Crystal	Symmetry	Case	Functional	Remark	Frequency of the lowest Γ-point optical mode (negative values denote imaginary frequencies) [cm-1]
HgO2	Pa-3, No. 205	external pressure of 15 GPa	HSE	-	26.45
TiPbK2Te4	P2/m, No. 10	-	GGA-PBEsol	doubtful	-53.47
CoWZrSi2	I-4m2, No. 119	biaxially strained by -1.5% in the (110) plane	r²SCAN	-	122.7
CdZn6S7	R3m	-	r²SCAN	-	31.77
Co2ZrP2	P-3m1, No. 164	under uniaxial strain of +3% in the [11-20] direction	r²SCAN	-	159.3
RhPbCl6	R-3m, No. 166	-	GGA-PBEsol	-	-26.68
In3PtLa	I4mm, No. 107	-	PET-OMAD-S (machine-learned potential)	doubtful: it relaxed to a cell whose proportions differ from the given one's by over 8%	40.52
ZnRhNb	I4mm, No. 107	-	GGA-PBEsol	-	168.8